monoclinic hafnium dioxide, (001) surface, 13.1 Å slab | r²SCAN+D3(BJ) | surface energy γ 1.9 J m-2
C$_2$Si (space group P3m1, trigonal), (11$\bar{2}$0) surface, 5.9 Å slab | non-SCC DFTB (tight binding) | surface energy γ 1.4 J m-2
NiAs-type IrSn (space group P63/mmc), (11-20) surface, 6.1 Å film | PBE | surface energy γ 1.4 J m-2
FeNiB$_2$ (space group Pmn2$_1$, orthorhombic), (010) surface, 15.6 Å slab | PBEsol (remark: doubtful: it includes the strain energy of another functional's geometry) | surface energy γ 2.8 J m-2
AgAl$_5$ (space group C2/m, monoclinic), (100) surface, 7.1 Å slab | PBEsol | surface energy γ 0.9 J m-2
monoclinic silver(I) carbonate, (001) surface, 14.8 Å slab | r²SCAN+D3(BJ) | surface energy γ 0.7 J m-2
MoGeSi (space group I4mm), (100) surface, 4.9 Å film | PBE | surface energy γ 2.1 J m-2
ordered Ta$_{0.5}$Nb$_{0.5}$N (space group Imm2, orthorhombic), (100) surface, 8.7 Å slab | PET-OMAD-S (machine-learned potential) | surface energy γ 3.3 J m-2